Computed values

| Compound | Symmetry | Method | Structural energy difference ΔE relative to the bcc phase [meV per atom] |
|---|---|---|---|
| vanadium | Fm-3m, cubic | RPA@r²SCAN | 180.6 |